## clean surface of Al<sub>2</sub>O<sub>3</sub> in the amorphous phase, surface Al atom (bonded to 5 O; 2.5 Å below the adsorbate-free surface's top heavy atom) beside intact adsorbed RuCp2, coverage 0.90 per nm²
r2SCAN ΔSCF on r2SCAN+rVV10 geometries results
remark: its lab check passed, but had no case like this; one small patch, and a learned potential made the glass; a bond of the surface opens
binding energy offset of the aluminum 2p3/2 photoemission peak from the substrate's own peak: 0.17 eV
Al 2p3/2 initial-state shift vs. the substrate line: 0.17 eV
final-state (screening) contribution to the Al 2p3/2 binding energy shift from the substrate line: 0.00 eV

## clean AlN(10-10), Al atom (in C4H10AlO; bonded to O and C, and to 2 N of the surface) of reacted AlMe2(OiPr) (split into C4H10AlO (on Al and N) and CH3 (on Al)), coverage 0.59 per nm²
PBEsol ΔSCF on r2SCAN+rVV10 geometries results
remark: not checked against measurements; other products may be lower
Al 2p3/2 core-electron binding energy shift (ΔCEBE) from Al attached to O and 2 C in gaseous (CH3)2AlOCH(CH3)2: -0.54 eV